{"compound": "aqueous [Ni(H3SiO4)(H2O)5]⁺", "system": "octahedral, triplet, ligand bound by 1 O, protonated at O ×3; ligand, in any protonation state: silicate", "method": "B3LYP-D4/C-PCM with no outer waters", "d(Ni–O_ligand) [angstrom]": 2.005, "length of the shortest Ni–OH₂ bond [angstrom]": 2.108, "longest Ni–water bond distance [angstrom]": 2.117}
{"compound": "aqueous [Ni(SO3)(H2O)5]", "system": "octahedral, triplet, ligand bound by 1 O; ligand, in any protonation state: sulfite", "method": "B3LYP-D4/C-PCM with no outer waters", "d(Ni–O_ligand) [angstrom]": 2.037, "length of the shortest Ni–OH₂ bond [angstrom]": 2.090, "longest Ni–water bond distance [angstrom]": 2.117}